* SiF₃N(CH₃)₂ surface species on a NbSi₂(10-12) slab with silicon termination: optB88-vdW//rev-vdW-DF2 (remark: the same calculation in rev-vdW-DF2 missed its lab check) adsorption energy ΔE_ads (exothermic negative) -0.66 eV, formation energy w.r.t. CH₄(g), NH₃(g), SiH₄(g), HF(g) and H₂(g) -3.44 eV
* gas-phase dissociative ionization e⁻ + TiF2(NMe2)2 → TiF2(NMe2) + NMe2⁺ + 2 e⁻: r2SCAN-D4//ωB97X-D3(BJ) (remark: not checked against measurements; a ground state's spin is unsure; the ion is taken intact, though it has a lower isomer) reaction threshold energy from thermochemistry at 0 K 11.80 eV
* the gas-phase dissociative electron attachment e⁻ + Mo(CO)3(PMe3) → Mo(CO)3⁻ + PMe3: B2GP-PLYP-D3(BJ)//ωB97X-D3(BJ) (remark: not checked against measurements) reaction threshold energy from thermochemistry at 0 K 0.67 eV
* free pair of neutral nickel and hafnium atoms, pair energy minus the sum of the isolated-atom energies, lowest state found: scalar-relativistic ωB97M-V (remark: not checked against measurements) pair potential V(r) at r = 0.3 Å 10958.1 eV, pair potential V(r) at r = 0.35 Å 7228.3 eV, pair potential V(r) at r = 0.4 Å 4860.2 eV, pair potential V(r) at r = 0.45 Å 3373.7 eV, pair potential V(r) at r = 0.5 Å 2408.9 eV, pair potential V(r) at r = 0.6 Å 1289.2 eV
* Si-I, substitutional Cd atom, ground-state structure at each charge state q: DFT (r2SCAN) algebraically smallest eigenvalue of P_ij, the elastic dipole tensor, in the -1 charge state with E_F at the valence-band edge (positive if the crystal expands) 0.8 eV, elastic dipole tensor, middle principal component, q = -1, E_F at VBM, positive if the defect expands the lattice 8.3 eV, P_max(q = -1, E_F = E_VBM), largest eigenvalue of the elastic dipole tensor (positive = expansion) 8.3 eV
* clean NiAl(110) surface, N atom (bonded to 2 C and Si, and to Al of the surface; one of 2 alike) of intact adsorbed SiMe2(NMe2)2, surface concentration Γ = 1.08 nm⁻²: r2SCAN ΔSCF on r2SCAN+rVV10 geometries (remark: not checked against measurements; the hole is probably overscreened in this small cell) ΔBE(N 1s) vs. N bonded to 2 C and Si in Me2Si(NMe2)2(g) after adding Φ of the adsorbate-free surface 1.04 eV, final-state (screening) part of the N 1s shift (relative to N bonded to 2 C and Si in gaseous SiMe2(NMe2)2, after adding the adsorbate-free surface's work function) -2.18 eV
* interstitial H at an asymmetric Σ75 (3 -4 0)/(2 -11 10) GB in fcc Cu, 52.2°, site ranked 48 of 151 by stability with a machine-learned interatomic potential (1 = most stable), 1.04 solute atoms/nm²: r2SCAN + Landauer transport (remark: this method missed its lab check on pure metals' clean boundaries) RA_doped − RA_clean 0.024 fΩ m², resistance–area product (RA) 0.220 fΩ m², mean electron reflection probability 20.4 %, Landauer G/A 0.9295 ×10¹⁵ S/m²
* Ga-Zn-O in the amorphous phase (Ga:Zn at. ratio 1:1), Zn atom (neighbours O at 1.89, 1.99 and 2.00 Å; nearest metal Zn at 2.85 Å; 2.96 Å from the defect) at an O vacancy (charge +1; the missing O was bonded to 2 Ga and 1 Zn; nearest metals Ga at 1.7 Å, Ga at 2.9 Å, Zn at 3.0 Å, Ga at 3.0 Å and Ga at 3.7 Å): LAK on r2SCAN geometries (remark: not checked against measurements; a learned potential made the glass; the isotropic part lacks core polarization; this form is never the stable one in HSE06) isotropic ⁶⁷Zn hyperfine coupling constant 2.4 MHz, ⁶⁷Zn hyperfine coupling A_xx (smallest-magnitude principal value) 2.0 MHz, zinc-67 principal hyperfine parameter A of intermediate magnitude 2.1 MHz, largest-magnitude ⁶⁷Zn A-tensor principal component 3.0 MHz
* 6-atom Cu cluster on the bare TiC(100) surface, unreacted with the surface: r2SCAN+rVV10 (remark: this method missed its lab check) energy of the heaped or upright form less the flat-lying form 0.23 eV
* amorphous InGaZnO4, O atom (neighbours Ga at 1.92 Å (which has 5 O), Zn at 1.92 Å (3 O), Zn at 1.97 Å (4 O); 3.32 Å from the defect) at an O vacancy (charge 0; the missing O was bonded to 1 In, 1 Ga and 2 Zn; nearest metals Ga at 1.8 Å, In at 2.3 Å, Zn at 2.5 Å, Zn at 2.5 Å and Zn at 3.2 Å), 1 eV broadening, energy scale calibrated to ZnO's measured peak: r2SCAN with half a core hole (remark: such values missed their lab check; a learned potential made the glass) O K-edge XANES onset energy at σ = 0.25 Mb 531.67 eV, O K-edge XAS intensity-weighted average energy (IWAE, 528–548 eV) 538.62 eV, E_peak (O K-edge XAS, peak 1 of 2) 534.4 eV, O K-edge NEXAFS peak energy (2nd peak out of 2) 540.5 eV
* (10-14) surface of MgCl₂, reaction Mg(en)* + 2 Cl* → Mg vacancy + MgCl2(en)(g) (en = ethylenediamine) at a top Mg atom (originally bonded to 5 Cl), in-plane supercell area: 1.56 nm2: ωB97M-V//r2SCAN+rVV10 (remark: not checked against measurements) energy change on desorption of the etch product 3.12 eV
* Ru(0001), with a quarter layer of O in hcp hollows (2×2), surface Ru atom (bonded to 9 Ru, and to N of the adsorbate; 1.1 Å below the adsorbate-free surface's top heavy atom; one of 2 alike) beside intact adsorbed Zr(NMe2)4, coverage 0.99 per nm²: RPBE ΔSCF on r2SCAN+rVV10 geometries (remark: its lab check passed, but had no case like this) binding energy E_b of the ruthenium 3d5/2 level with respect to the Fermi energy after calibration to one experimental line 279.71 eV, ΔE_B(Ru 3d5/2) relative to the substrate line -0.28 eV
* amorphous In-Ga oxide (In:Ga = 1:1), O atom (bonded to 3 In; to 4 In without the defect; 3.94 Å from the defect) at interstitial H (charge -1; as a hydroxyl; nearest metals In at 2.7 Å, In at 2.7 Å, Ga at 2.9 Å, In at 3.0 Å and In at 3.0 Å): DFT (r2SCAN) (remark: such values missed their lab check; a learned potential made the glass; metals trap two of the electrons, and in HSE06 such forms are almost never as stable as charge +1; the sign means little, as η is near 1) ¹⁷O quadrupolar coupling constant C_Q 3.14 MHz, electric field gradient asymmetry parameter 0.96
* free-standing (101) slab of polar orthorhombic (Pca21) Hf₀.₅Zr₀.₅O₂ with 8 cation layers, P ∥ c, alternating Hf/Zr planes, 1×2 cell, 1 OH⁻ (+ face) and 1 H⁺ (− face) adsorbed per 74 Å²: r2SCAN+rVV10 (remark: not checked against measurements) ⟨d_M–O⟩ for μ_2-O at the positive polar surface 2.01 Å, average Bader charge of 2-fold coordinated O on the positive polar surface -1.26 e, ⟨d_M–O⟩ for μ_3-O at the positive polar surface 2.13 Å, average Bader charge of 3-fold coordinated O on the positive polar surface -1.32 e, ⟨d(M–OH)⟩ for μ_2-OH on the P+ face 2.23 Å, mean atoms-in-molecules (AIM) charge of OH shared by 2 cations on the positively poled face -0.68 e
* amorphous organosilica (SiCOH) with a quarter of its siloxane linkages replaced by Si-CH₂-Si (represented by Si₃₂C₁₆O₄₈H₃₂), reaction Si-C + HCl → Si-Cl + H-C of one molecule with one Si-C bond, one bond chosen as representative, 1.86 Å long, coordination 2 O + 2 C at the attacked Si and 2 H + 2 Si at the leaving C, angles to the bond at that C 107°, 110°, 115°: PBE0-D3(BJ) on r2SCAN+rVV10 geometries (remark: the same calculation in r2SCAN+rVV10 missed its lab check on reaction energies; the glass is a bond-switching model) overall reaction energy from the free gas molecule and guest-free glass to the product (negative if downhill) 0.34 eV
* MoF₆ on clean α-Al₂O₃(0001), undissociated, 0.73 molecules/nm²: r2SCAN+rVV10 (remark: not checked against measurements; partly dissociated, with a bond stretched by over 18%; at best metastable, as a reacted form is lower in r2SCAN+rVV10; a bond of the surface opens) adsorbate binding energy E_b (more negative = stronger binding) -2.32 eV
* bare NiSi(010), in the setting Pnma, whose b is the shortest axis, N atom (bonded to 2 C and Si, and to Si of the surface) of intact adsorbed SiH(NMe2)3, coverage 0.89 per nm²: PBEsol ΔSCF on r2SCAN+rVV10 geometries (remark: its lab check passed, but had no case like this; the thin slab distorts; the surface is metastable, as it has a lower form; at best metastable, as a reacted form is lower) binding energy E_b of the nitrogen 1s level with respect to the Fermi energy after calibration to one experimental line 399.91 eV
* perovskite SrTiO₃/LaAlO₃ (001) superlattice, alternating 2 and 2 cation layers, zero stress, space group P4bm, pseudocubic axes with a ≤ b: DFT (PBEsol) (remark: not checked against measurements; its symmetry isn't settled) lattice parameter a 3.820 Å, lattice constant b 3.820 Å, c lattice parameter 3.869 Å, unit-cell volume per formula unit (V/Z) 56.47 Å³, mean angle subtended at a shared anion by adjacent octahedral cations 170.8 degrees
* polar orthorhombic (Pca21) ZrO2 with Fe on 18.8% of the cation sites and compensating vacancies on 4.69% of the O sites, stress-free, one quasi-random Zr26Fe6O61 cell: HSE06 on r2SCAN+rVV10 geometries (remark: not checked against measurements) calculated energy band gap (counting any defect levels) 3.4 eV
* Ge [Fd-3m], He_i at the (111) ESF, in the q = 0 charge state: r2SCAN (VASP) Bader charge of He at the lowest-energy site in or adjacent to the fault -0.1 e, minimum He–Ge separation for the most stable site at or adjacent to the fault 2.664 Å, Bader charge of He far from the fault -0.1 e, minimum He–Ge distance far from the fault plane 2.505 Å, ΔV_rel at a site remote from the fault plane 4.3 Å³
* beta-Si₃N₄, Fe at an interstitial site, charge -2, spin 1, about Cs symmetry, nucleus: Si with 4 N at 1.71 to 1.74 Å, 3.69 Å from the atom with the most spin, mean of 2 alike: DD-PBE0 on HSE06 geometries net spin within the atom's Voronoi cell -0.003 electrons
* In-Ga-Zn oxide (amorphous, 1:3:6 metal atomic ratio), O atom (bonded to 1 Ga and 3 Zn; 3.55 Å from the defect) at an O vacancy (charge +2; the missing O was bonded to 1 In and 3 Zn; nearest metals Zn at 2.2 Å, In at 2.4 Å, Zn at 2.8 Å, Ga at 3.0 Å and Zn at 3.0 Å): DFT (r2SCAN) (remark: such values missed their lab check; a learned potential made the glass) ¹⁷O quadrupolar coupling constant C_Q 2.18 MHz, electric field gradient asymmetry parameter 0.49
* complex of HfH(CH₃O)₃ with CH₃OSiH₂SiH₃ formed when Hf(CH₃O)₄ and Si₂H₆ exchange ligands in the gas phase, spin multiplicity 1: ωB97M-V//ωB97X-D3(BJ) (remark: not checked against measurements) enthalpy minus the summed enthalpies of the isolated reactants, all at 298 K 11.2 kJ mol⁻¹
* pristine C54 TiSi₂(001), Cl atom (bonded to Ta, and to Ti of the surface; one of 4 alike) of intact adsorbed TaCl5, surface concentration Γ = 0.64 nm⁻²: r2SCAN ΔSCF on r2SCAN+rVV10 geometries (remark: not checked against measurements; the thin slab distorts; the surface is metastable, as it has a lower form; at best metastable, as a reacted form is lower) Cl 2p3/2 XPS chemical shift from Cl in the 2.32 Å Cl–Ta bond of gas-phase TaCl₅ (work function of the adsorbate-free surface added) -3.17 eV, initial-state part of the Cl 2p3/2 shift (relative to Cl bonded to Ta in gaseous TaCl5, 2.32 Å from its heavy neighbour, after adding the adsorbate-free surface's work function) -0.87 eV, final-state (screening) part of the Cl 2p3/2 shift (relative to Cl bonded to Ta in gaseous TaCl5, 2.32 Å from its heavy neighbour, after adding the adsorbate-free surface's work function) -2.30 eV